Calculated properties

When a Zn atom (bonded to 4 O; to 3 O without the defect; 3.43 Å from the defect) at interstitial H (charge +1; as a hydroxyl; nearest metals Ga at 2.3 Å, Zn at 2.5 Å, In at 2.6 Å, Ga at 2.8 Å and Zn at 3.4 Å) in amorphous InGaZnO4 of low density (5.24 g/cm³) is calculated with LAK on r2SCAN geometries (remark: such values missed their lab check; a learned potential made the glass; includes a lasting rearrangement of the glass; the sign means little, as η is near 1), the quadrupole coupling C_Q of ⁶⁷Zn is -26.5 MHz.